First-principles data

OsCl$_{4}$ (osmium(IV) chloride) (#65) / r²SCAN+rVV10 (remark: elastically unstable) / mass per unit volume: 4.74 g/cc; vs lab value: OsCl4 (cubic, P4332): density = 4.38 g/cm³
Sr$_{2}$Ag$_{3}$Zn (#69) / DFT (r2SCAN) / mass per unit volume: 5.92 g/cc
BaSrCu$_{2}$Se$_{2}$F$_{2}$ (#99) / DFT (r2SCAN) / mass per unit volume: 5.90 g/cc
Sc$_{3}$Au$_{4}$Zn$_{2}$Ga$_{2}$ (#164) / DFT (r2SCAN) (remark: elastically unstable) / mass per unit volume: 9.64 g/cc